Calculated properties

HSE06 + SOC predicts that conduction electrons in Na2S·5H2O [Cmcm] has a Seebeck coefficient at 300 K and a carrier concentration of 1e+18 cm⁻³ of -384 μV K⁻¹, a Seebeck coefficient at 300 K and a carrier concentration of 1e+19 cm⁻³ of -195 μV K⁻¹ and a Seebeck coefficient at 300 K and a carrier concentration of 1e+20 cm⁻³ of -59 μV K⁻¹.
HSE06 + SOC predicts that mobile holes (h⁺) in gamma-Zn3(PO4)2 has a Seebeck coefficient at 300 K and a carrier concentration of 1e+18 cm⁻³ of 633 μV K⁻¹, a Seebeck coefficient at 300 K and a carrier concentration of 1e+19 cm⁻³ of 435 μV K⁻¹, a Seebeck coefficient at 300 K and a carrier concentration of 1e+20 cm⁻³ of 244 μV K⁻¹ and a Seebeck coefficient at 300 K and a carrier concentration of 1e+21 cm⁻³ of 93 μV K⁻¹.